{"compound": "AgCu₂", "space_group": "Cmcm", "method": "DFT-HSE06", "density of states within about 0.2 eV of the Fermi level [states/eV per atom]": 0.244}